First-principles data

Q: What does DFT-PBEsol give for ordered RbAl0.5Ga0.5Si0.5Ge0.5 (space group Cm)?
A: The isotropic shear modulus μ (Hill approximation) is 22.96 GPa, the Hill Young's modulus EH is 55.72 GPa, the maximum phonon frequency at Γ (simulation cell) is 426.1 cm⁻¹, the E_mix (ref. Rb2Ga2SiGe and Rb2Al2SiGe, both P-6m2) is 2.140 meV/atom, the νH is 0.213 and the vL (polycrystal) is 4.268 km/s.

Task: estimate the PET-MAD-S 1.6+D3(BJ) (machine-learned potential) result for YGe2NbO8 (space group I-4).
Answer: isotropic shear modulus μ (Hill approximation) 85.20 GPa, Hill Young's modulus EH 224.7 GPa, elastic modulus C11 382.6 GPa, elastic modulus C12 169.8 GPa, elastic modulus C13 128.4 GPa and elastic modulus C33 277.2 GPa

Q: What does PET-OMat-S (machine-learned potential) give for Pd2GaSi (space group P4/mmm)?
A: The isotropic shear modulus μ (Hill approximation) is 25.03 GPa, the Hill Young's modulus EH is 70.41 GPa, the elastic modulus C11 is 173.1 GPa, the elastic modulus C12 is 114.7 GPa, the elastic modulus C13 is 108.0 GPa and the elastic modulus C33 is 137.0 GPa.

Q: What does DFT-PBEsol give for ordered Cd0.5Hg0.5S0.25Se0.5Te0.25 (space group Amm2)?
A: The isotropic shear modulus μ (Hill approximation) is 14.59 GPa, the Hill Young's modulus EH is 39.86 GPa, the νH is 0.366, the vL (polycrystal) is 3.196 km/s, the transverse elastic wave velocity in the polycrystal is 1.470 km/s and the Debye temperature (elastic) is 160.5 K.

Q: What does PET-OMAD-S (machine-learned potential) give for MgRhZn (space group Amm2)?
A: The isotropic shear modulus μ (Hill approximation) is 52.63 GPa, the Hill Young's modulus EH is 137.3 GPa, the νH is 0.304, the vL (polycrystal) is 5.031 km/s, the transverse elastic wave velocity in the polycrystal is 2.668 km/s and the Debye temperature (elastic) is 364.8 K.

Q: What does SevenNet-l3i5 (machine-learned potential) give for BaZnGa (space group P-6m2)?
A: The isotropic shear modulus μ (Hill approximation) is 12.15 GPa, the Hill Young's modulus EH is 32.42 GPa, the elastic modulus C11 is 49.56 GPa, the elastic modulus C12 is 23.48 GPa, the elastic modulus C13 is 26.06 GPa and the elastic modulus C33 is 42.36 GPa.

Q: What does PET-OMAD-S (machine-learned potential) give for TiRuAl6 (space group P4/mmm)?
A: The isotropic shear modulus μ (Hill approximation) is 51.61 GPa, the Hill Young's modulus EH is 134.5 GPa, the elastic modulus C11 is 173.6 GPa, the elastic modulus C12 is 65.09 GPa, the elastic modulus C13 is 102.3 GPa and the elastic modulus C33 is 135.4 GPa.

Q: What does DFT-PBEsol give for ordered In0.5Ga0.5As0.25Sb0.75 (space group P-4m2)?
A: The isotropic shear modulus μ (Hill approximation) is 26.14 GPa, the Hill Young's modulus EH is 66.75 GPa, the elastic modulus C11 is 88.68 GPa, the elastic modulus C12 is 22.55 GPa, the elastic modulus C13 is 37.70 GPa and the elastic modulus C33 is 74.85 GPa.

Task: estimate the DFT-PBEsol result for ordered MgS0.5Se0.5 (space group I-42d).
Answer: isotropic shear modulus μ (Hill approximation) 16.55 GPa, Hill Young's modulus EH 44.98 GPa, elastic modulus C11 65.08 GPa, elastic modulus C12 47.06 GPa and elastic modulus C13 47.11 GPa

Q: What does DFT-PBEsol give for ordered In0.25Ga0.75As0.5Sb0.5 (space group Amm2)?
A: The isotropic shear modulus μ (Hill approximation) is 30.28 GPa, the Hill Young's modulus EH is 76.80 GPa, the νH is 0.268, the Vickers hardness (empirical model) is 4.572 GPa, the vL (polycrystal) is 4.161 km/s and the transverse elastic wave velocity in the polycrystal is 2.342 km/s.

Q: What does DFT-PBEsol give for ordered Sr1.5Ca0.5Rh3Mg (space group R3m)?
A: The isotropic shear modulus μ (Hill approximation) is 29.74 GPa, the Hill Young's modulus EH is 80.47 GPa, the maximum phonon frequency at Γ (simulation cell) is 322.4 cm⁻¹, the E_mix (ref. Ca2Rh3Mg and Sr2Rh3Mg, both R-3m) is 4.319 meV/atom, the νH is 0.353 and the vL (polycrystal) is 4.327 km/s.

Q: What does SevenNet-0 (machine-learned potential) give for MgHfNi2 (space group Fm-3m)?
A: The isotropic shear modulus μ (Hill approximation) is 28.07 GPa, the Hill Young's modulus EH is 79.06 GPa, the elastic modulus C11 is 166.8 GPa, the elastic modulus C12 is 132.0 GPa, the elastic modulus C44 is 38.63 GPa and the νH is 0.408.

Task: estimate the EAM (force field) result for Ta3Pd2 (space group I4/mmm).
Answer: isotropic shear modulus μ (Hill approximation) 50.52 GPa, Hill Young's modulus EH 138.0 GPa, elastic modulus C11 206.6 GPa, elastic modulus C12 155.9 GPa, elastic modulus C13 155.5 GPa and elastic modulus C33 196.6 GPa

Q: What does PET-MAD-S 1.6 (machine-learned potential) give for NaCuC2 (space group P4/mmm)?
A: The isotropic shear modulus μ (Hill approximation) is 21.14 GPa, the Hill Young's modulus EH is 55.05 GPa, the elastic modulus C11 is 46.43 GPa, the elastic modulus C12 is 15.69 GPa, the elastic modulus C13 is 1.93 GPa and the elastic modulus C33 is 439.6 GPa.

Q: What does PET-OMat-S (machine-learned potential) give for Ta2V2CN (space group Imm2)?
A: The isotropic shear modulus μ (Hill approximation) is 57.10 GPa, the Hill Young's modulus EH is 157.0 GPa, the νH is 0.375, the vL (polycrystal) is 5.157 km/s, the transverse elastic wave velocity in the polycrystal is 2.308 km/s and the Debye temperature (elastic) is 332.7 K.

Task: estimate the PET-OMat-S (machine-learned potential) result for GaAl2AsSb2 (space group P3m1).
Answer: isotropic shear modulus μ (Hill approximation) 29.79 GPa, Hill Young's modulus EH 74.79 GPa, elastic modulus C11 93.62 GPa, elastic modulus C12 35.30 GPa, elastic modulus C13 21.84 GPa and elastic modulus C33 112.8 GPa